Task: estimate the r2SCAN+rVV10 result for N2 Si1 Y3 (Pmmn).
Answer: magnetic moment 0.0 μB per atom